DFT results

compound, case, functional, remark, result
hydroxylated low-cristobalite SiO2(101) with 4.9 non-geminal silanols per nm², "etch step (*NH)(*O)2SiF + H(g) → (*O)2SiHF + *NH• (H• breaking the Si-N back bond, from the Si side; NH in place of one of the site's O neighbours), 1.63 nm² surface cell", r2SCAN+rVV10, this method missed its lab check on barriers; semilocal DFT tends to lower or remove radicals' barriers; the saddle may be that of another motion, "activation energy E_a, referenced to the adsorbed state 1.61 eV; transition-state energy relative to the separated reactants 1.54 eV; overall activation barrier (maximum energy increase from any state to a subsequent one) 1.61 eV"
β-Si3N4(0001) surface terminated with 6.0 OH nm⁻² and 6.0 NH nm⁻², "reaction Ru(cymene)(chd) → Ru(cymene)* + chd (Ru(cymene)(chd) = (1,3-cyclohexadiene)(p-cymene)ruthenium), 1.50 nm² supercell", optB88-vdW//r2SCAN+rVV10, "r2SCAN+rVV10 missed its lab check on barriers; a lower path may exist; from a constrained structure, not a true saddle; the slab has a lower form", activation energy E_a referenced to the adsorbed state 3.14 eV; transition-state energy relative to the separated reactants 2.11 eV
Cu2O(100) with 5.6 bridging OH per nm² (a model of copper's native oxide), "reaction O-H* + HfCp2Cl2 → O-Hf(C5H5)Cl2* + CpH (HfCp2Cl2 = dichlorobis(cyclopentadienyl)hafnium), 1.43 nm² cell", optB88-vdW//r2SCAN+rVV10, r2SCAN+rVV10 missed its lab check on barriers, activation energy E_a referenced to the adsorbed state 1.32 eV; transition-state energy relative to the separated reactants 0.13 eV
Si(111) with a monolayer of hydrogen (one H bound to each top Si), "reaction Si-H* + AlCl3 → Si-AlCl2* + HCl (ligand exchange on a hydrogen-ended surface), 1.15 nm² supercell", HSE06-D3(BJ)//r2SCAN+rVV10, not checked against measurements, "forward barrier from the adsorbed state 1.50 eV; transition-state energy relative to the separated reactants 0.69 eV; reverse activation barrier E_a,r with respect to the adsorbed products 0.49 eV; effective barrier with desorption included (largest climb from any state to a later one along the reaction path) 1.51 eV"
"clean Si(001)-2x1, one P in the nearest non-bonded like site of the top layer", "reaction SiH4(g) → SiH3* + H* (dissociative adsorption) at the two atoms of one dimer (bare Si and bare Si), 2.36 nm² surface cell", rev-vdW-DF2//r2SCAN+rVV10, r2SCAN+rVV10 missed its lab check on barriers, E_a (relative to the adsorbed state) 0.30 eV; transition-state energy relative to the separated reactants -0.02 eV; ΔE‡_rev 2.07 eV; effective energy barrier (largest climb from any state to any later state on the path) 0.30 eV
amorphous Al2O3 with 7.2 OH per nm², "reaction O-H* + Ru(cymene)(chd) → O-Ru(cymene)(chd·H)* (Ru(cymene)(chd) = (1,3-cyclohexadiene)(p-cymene)ruthenium), 1.11 nm² cell", rev-vdW-DF2//r2SCAN+rVV10, r2SCAN+rVV10 missed its lab check on barriers; a lower path may exist; crowded by its periodic images; includes a surface proton's move; one patch of a glass that a learned potential made; the saddle may be that of another motion; the slab has a lower form, activation energy E_a referenced to the adsorbed state 1.01 eV
bare Cu(111) surface, "reaction HfCp(OMe)3 → Hf(OMe)3* + C5H5* (HfCp(OMe)3 = (cyclopentadienyl)trimethoxohafnium), 0.88 nm² supercell", rev-vdW-DF2//r2SCAN+rVV10, r2SCAN+rVV10 missed its lab check on barriers; crowded by its periodic images, activation energy E_a referenced to the adsorbed state 0.79 eV; transition-state energy relative to the separated reactants -0.03 eV
clean MgO(100) surface, "etch step *OH + *OH → *O + H2O(g) (H2O forming from OH and a neighbouring OH; once the site has reacted with 2 HBr), 1.41 nm² surface cell", rev-vdW-DF2//r2SCAN+rVV10, not checked against measurements; a higher saddle may lie on the way; the initial surface may have a lower form; the saddle covers only a later part of the step, "ΔE‡ 1.49 eV; effective barrier (largest energy rise from an earlier to a later state along the pathway, including desorption) 1.79 eV"